Calculated properties

At the r2SCAN level, scheelite LuVO4 shows a formation energy of -3.23 eV/atom. According to HSE06, monoclinic Cs2KRbTe6 [Cm] has a formation energy of -0.83 eV/atom.